Simulation summary

DFT (r2SCAN) gives vacancy-mediated migration of Ti in hexagonal zirconium (space group P6$_{3}$/mmc) (substituting for Zr, as a complex with a vacant Zr site) a local magnetic moment on Ti in the most stable configuration of 0.0 Bohr magnetons, a ground-state relaxation volume of -16.3 Å³ and a shortest Ti-Zr distance in the lowest-energy state of 3.11 Å. DFT (r2SCAN) predicts that a pair of substitutional titanium atoms on the Cu sublattice of cubic copper (space group Fm$\bar{3}$m) (separated by 4.40 Å, their lattice sites by 4.37 Å, 2 host atoms adjacent to both, 108-site supercell) has a Ti magnetic moment of 0.00 Bohr magnetons.